Calculated properties

crystal	symmetry	system	method	remark	result	measured
quartz-type GaPO4	-	-0.75% isotropic strain within the (0001) plane	SevenNet-0+D3(BJ) (machine-learned potential)	-	energy relative to the unstrained cell 0.326 meV/atom; mean in-plane stress, positive in tension -0.544 GPa	-
HfN	F-43m	+2% biaxial strain in the (110) plane, other dimensions held	DFT (PBEsol)	-	mean distance to the nearest neighbour 2.136 Å; shortest distance from N to its first shell of neighbours 2.136 Å; longest distance from N to its first shell of neighbours 2.145 Å	-
SbS2	C2/c, no. 15	-	DFT (PBEsol)	-	density 4.442 g/cm³; mean distance to the nearest neighbour 2.521 Å; lattice constant a 15.02 Å; lattice constant b 5.762 Å; lattice constant c 6.634 Å; β of the conventional cell 104.4 °	-
In3BN4	P3m1, no. 156	-	DFT (PBE)	-	formation energy 0.3 eV per atom	-
Hf2MoCN2	P3m1, no. 156	-1.5% (0001) biaxial strain, out-of-plane dimension fixed	DFT (PBEsol)	-	density of states within about 0.2 eV of the Fermi level 0.340 states/eV per atom; energy relative to the unstrained cell 10.81 meV/atom; mean in-plane stress, positive in tension -10.18 GPa	-
4H-SiC	P6_3mc, no. 186	+2.4% isotropic strain within the (0001) plane	HSE06@PBE	-	calculated band gap 3.0 eV	unstrained SiC (4H, P63mc): band gap 3.3 eV
Nb4WC2N3	P-6m2, no. 187	-	rSCAN	-	volume 11 Å³ per atom	-
KCdSb	P4/nmm, no. 129	-	DFT (r2SCAN)	-	volume 32 Å³ per atom	-
La2YAlO6	P3m1, no. 156	-	DFT (PBE)	-	lowest optical phonon at the zone centre (negative if imaginary) -158.5 cm⁻¹; mean electronic relative permittivity 4.733; long-wavelength refractive index (mean over directions) 2.175; birefringence (extraordinary less ordinary index) -0.101	-
LaYO3	P3m1, no. 156	[1-100] axis strained uniaxially by +1.2%	HSE06@PBE	-	calculated band gap 5.9 eV	-
GeBiInTe4	I-4m2	at 4 GPa	DFT (PBE)	-	volume 30 Å³ per atom	-
Hf2WTiO8	C2/m, no. 12	+1.6% (010) biaxial strain, out-of-plane dimension fixed	DFT (PBEsol)	doubtful	density of states within about 0.4 eV of the Fermi level 0.534 states/eV per atom	-